Calculated properties

We ran GGA-PBEsol on Rb2PdSe2 [Immm] (on the lattice of Cs2PdSe2) (remark: doubtful) and found that its mean electronic relative permittivity is 6.356 and its long-wavelength refractive index (mean over directions) is 2.521.
When monoclinic CsInSe [C2/m] is calculated with r2SCAN+D4, the mean electronic relative permittivity is 4.949 and the long-wavelength refractive index (mean over directions) is 2.224.